{"formula": "Sr2NbTiO6", "sg": "No. 123", "xc": "DFT-LDA", "formation energy [eV per atom]": -3.4}